DFT results

With GGA-PBEsol, we obtain for KLaIrO4 (I4mm) (+1.5% biaxial strain in the (110) plane) a density of states within about 0.2 eV of the Fermi level of 0.530 states/eV per atom, an energy relative to the unstrained cell of 4.378 meV/atom and a mean in-plane stress, positive in tension of 3.501 GPa.

With GGA-PBE, we obtain for NaAlSi (P4/nmm) a density of states within about 0.2 eV of the Fermi level of 0.137 states/eV per atom.

With optB88-vdW, we obtain for orthorhombic TiSnAs2Se2 (Imm2) (in the TiSnAs2Te2 lattice) a density of states within about 0.2 eV of the Fermi level of 0.785 states/eV per atom.

Calculations on a 2D slab of ordered SnS1.25Te0.5Se0.25 (biaxial strain ε∥ = -0.5%) with GGA-PBE yield a density of states within about 0.2 eV of the Fermi level of 0.169 states/eV per atom, an energy relative to the unstrained cell of 0.673 meV/atom and a mean in-plane stress, positive in tension of -0.363 N/m.